DFT results

BEEF-vdW gives the (11-20) surface of SrRhO6I in P312 (10.4 Å film) an EA of 4.96 eV. optPBE-vdW gives orthorhombic CsCuS (100) in Cmcm (5.3 Å thick layer) an EA of 1.48 eV. vdW-DF2 gives the (010) surface of Tl5Cl3Br2 in C2/m (8.8 Å film) an EA of 3.03 eV. EV93 gives a (11-20) film of MgCN2 (about 8 Å thick, with Zn for the outermost Mg) an EA of 1.96 eV. DFT-HSE06 predicts that tetragonal Cd2OSe (110) in I-42d (5.9 Å thick layer) has an EA of 4.10 eV. DFT-PBEsol gives double perovskite Sr2CuOsO6 (100) (5.3 Å thick layer) an EA of 4.13 eV. DFT (LDA) predicts that monoclinic Cd4HgSeTe4 (010) in Cm (9.1 Å thick layer) has an EA of 4.08 eV. DFT-PBEsol predicts that beta-Be3N2 (10-10) (7.4 Å thick layer) has an EA of 2.26 eV. DFT-HSE06 predicts that tetragonal Rb2PBr5 (100) in I4mm (11.6 Å thick layer) has an EA of 3.11 eV. DFT-PBEsol predicts that orthorhombic K2CuNbSe4 (100) in Fddd (5.7 Å thick layer) has an EA of 3.72 eV. TPSS gives a 2D sheet of In4AlGa3S6Se2 an EA of 4.09 eV. In experiments on CdSe (hexagonal, P63mc), the electron affinity is 4.95 eV. DFT-r2SCAN gives the (110) surface of zinc-blende CdSe in F-43m (6.5 Å film) an EA of 4.01 eV.